When electrons in the conduction band of GaPd (#198) is calculated with HSE06+SOC, the thermopower at 600 K for a doping level of 1e+18 cm⁻³ is 16 μV/K, the thermopower at 600 K for a doping level of 1e+19 cm⁻³ is 16 μV/K, the thermopower at 600 K for a doping level of 1e+20 cm⁻³ is 16 μV/K and the thermopower at 600 K for a doping level of 1e+21 cm⁻³ is 15 μV/K.